Calculations on La₂CoZnN (No. 123) with r²SCAN yield a volume of 20.4 Å³ per atom.
With r²SCAN, we obtain for CuCrZrS₄ (No. 10) a nearest neighbours (Cu–S) of 2.34 Å, a nearest neighbours (Cr–S) of 2.43 Å and a nearest neighbours (Zr–S) of 2.53 Å.
Calculations on LiSnI4 (C2/m) with r2SCAN+rVV10 yield a states at Fermi level with spin-orbit coupling of 0.63 per eV per atom.
With r²SCAN, we obtain for Hf₄GaP (No. 97) a formation energy of -0.82 eV per atom.
With r²SCAN, we obtain for Rb3NpF6 (C2) an electron density of states mass of 0.40 m_e, an effective density of conduction states at 300 K of 6.4e+18 per cm³, a distance to the next conduction band of its spin of 0.54 eV, a distance to the conduction bottom of the other spin of 0.04 eV, a hole density of states mass of 29 m_e and an effective density of valence states at 300 K of 3.9e+21 per cm³.
Calculations on aravaipaite (Pb₃AlF₉·H₂O) (No. 2) with r²SCAN yield an electron effective mass of 1.50 electron masses.
With r²SCAN, we obtain for Zr4Ir3Pt (Pm) a permittivity at 633 nm (ε1) of 8.3 and a permittivity at 633 nm (ε2) of 19.
Calculations on HfZrBi₄ (No. 97) with r2SCAN+rVV10 yield a resistivity times mean free path along worst axis of 62.4 ×10⁻¹⁶ Ω m².